Calculated properties

[r2SCAN+rVV10//rev-vdW-DF2] reaction MoO2I2(g) + H2(g) → Mo(s) + O2(g) + 2 HI(g) (remark: this method missed its lab check, putting depositions too far uphill): electronic reaction energy = 5.38 eV, reaction free energy with each gas at 1 bar (200 °C) = 4.66 eV, reaction free energy with each gas at 1 bar (300 °C) = 4.53 eV, reaction free energy with each gas at 1 bar (400 °C) = 4.40 eV